Calculated properties

Calculations on Ba2ZrTiO6 (P4/mmm) (-4.5% biaxial strain in the (001) plane, other dimensions held) with PBE (remark: doubtful) yield a ΔE vs. the undeformed cell of 79.28 meV/atom.
With PBEsol, we obtain for La2IrSn4 (Amm2) (+1% biaxial strain in the (010) plane) a mean atomic volume of 26.3 Å^3/atom.
Calculations on Ni2Cu5 (C2/m) (-3% biaxial strain in the (001) plane) with PW91 yield a calculated band gap of 0.00 eV.
Calculations on YSc4AlN6 (Cm) with PET-OMat-S (machine-learned potential) yield a heat of formation of -1.70 eV/atom.
With PET-OMAD-S (machine-learned potential), we obtain for cubic SrWO3 (on the lattice of BaWO3) a longitudinal sound velocity v_l (polycrystalline) of 5.458 km/s, a polycrystalline transverse sound velocity of 2.598 km/s and a Debye temperature from elastic constants of 369.3 K.
Calculations on Cd4SeTe3 (Cm) (-2.4% biaxial strain in the (100) plane) with r²SCAN yield a d_max from Te to its first coordination shell of 2.836 Å and a strain perpendicular to the (100) plane of 1.950 %.
Calculations on wurtzite AlSb (-0.75% biaxial strain in the (0001) plane) with MACE-MPA-0+D3(BJ) (machine-learned potential) yield a ΔE vs. the undeformed cell of 1.162 meV/atom and an average in-plane normal stress (+ tensile, − compressive) of -0.866 GPa.
Calculations on In5Al3P7As (Cm) (+3% biaxial strain in the (001) plane, other dimensions held) with PBE0@PBE yield a calculated band gap of 2.29 eV.
Calculations on WMo3S6Se2 (Pm) (-1% uniaxial strain along [010]) with PBE+D3(BJ) yield a mean atomic volume of 17.8 Å^3/atom.
Calculations on AgBr (F-43m) (+1.5% biaxial strain in the (001) plane) with r²SCAN yield a conduction-band effective mass of 0.24 mₑ. Experimentally, unstrained AgBr (Fm-3m) has an electron mass of 0.29 m_e (weighted average over directions).
Calculations on Ga3AlO6 (R3) (+3% biaxial strain in the (0001) plane) with GFN1-xTB (tight binding) yield a mean atomic volume of 10.7 Å^3/atom.
Calculations on tetragonal BaTiO3 with r²SCAN yield a total energy with respect to the Amm2 structure of 1.19 meV/atom.